First-principles data

Calculations on Bi6MoO9Cl6 (C2/m) (gap: HSE06, wavelength: 589, thickness: 500) with r2SCAN with spin-orbit coupling, by independent particles and with the shift to HSE06's gap yield a difference in optical absorption threshold between polarizations including spin-orbit interaction of 0.37 eV, a linear absorption coefficient at a wavelength of 589 nm including spin-orbit effects of 0 per μm, a solar cell efficiency limit η$_{max}$ at 500 nm absorber thickness including spin-orbit interaction of 1.0 %, an ion-clamped dielectric constant (independent-particle approximation, SOC included) of 5.58 and a SOC-corrected Abbe value of 16.4.